DFT results

| Compound | Case | Theory | Remark | Coverage-induced shift of the transition-state energy from its clean-surface value, both relative to the gas phase [eV] |
|---|---|---|---|---|
| Ir(acac)3* → Ir(CH3C(O)CC(CH3)O)(acac)2* + H* step on iridium (211) bearing 2.2 adsorbed Si atoms per nm² | 1.82 nm² cell, acac: acetylacetonate | rev-vdW-DF2 | this method missed its lab check on clean surfaces' barriers; the barrier may be far too high, as the path may not begin at the reactant's lowest pose; the clean surface was searched harder than the layer | 0.58 |